Calculated properties

1. monoclinic Al1 B1 Ga1 In1 P4 [Pm]: PBEsol Voigt–Reuss–Hill shear modulus 48.99 GPa, modulus of elasticity (Hill average) 123.5 GPa, alloy formation enthalpy from the Amm2 parent compounds InAl2BP4 and InGa2BP4 0.316 meV per atom, Poisson's ratio (Hill) 0.260, theoretical Vickers hardness (Hv, empirical model) 7.397 GPa, speed of sound (longitudinal, polycrystalline) 6.342 km/s
2. monoclinic ordered Hg0.5Zn0.5S0.5Te0.5 [Cm]: Stillinger-Weber (force field) Voigt–Reuss–Hill shear modulus 20.93 GPa, modulus of elasticity (Hill average) 56.55 GPa, maximum phonon frequency at Γ (simulation cell) 413.9 cm⁻¹, Poisson's ratio (Hill) 0.351, speed of sound (longitudinal, polycrystalline) 3.687 km/s, polycrystalline transverse sound velocity 1.766 km/s
3. monoclinic Ag1 Co1 Y4 [C2/c]: MACE-MPA-0 (machine-learned potential) Voigt–Reuss–Hill shear modulus 13.98 GPa, modulus of elasticity (Hill average) 38.17 GPa, Poisson's ratio (Hill) 0.365, speed of sound (longitudinal, polycrystalline) 3.431 km/s, polycrystalline transverse sound velocity 1.581 km/s, θD^el 179.4 K
4. monoclinic N3 W1 Y1 [C2/m]: SevenNet-0 (machine-learned potential) (remark: doubtful: it relaxed to a cell whose proportions differ from the given one's by over 8%) Voigt–Reuss–Hill shear modulus 42.38 GPa, modulus of elasticity (Hill average) 113.5 GPa, Poisson's ratio (Hill) 0.339, speed of sound (longitudinal, polycrystalline) 4.915 km/s, polycrystalline transverse sound velocity 2.424 km/s, θD^el 332.3 K